DFT results

CH₂C(C)OH adsorbate on Ir(211)
functional: rev-vdW-DF2
d_min(C–Ir), adsorbate C to surface Ir: 1.98 Å
d_min(H–Ir), adsorbate H to surface Ir: 1.87 Å
longest carbon-carbon bond length in the adsorbate: 1.45 Å
longest intra-adsorbate C-H bond length: 1.19 Å
adsorbate C–O bond length: 1.33 Å
adsorbate O–H bond length: 0.99 Å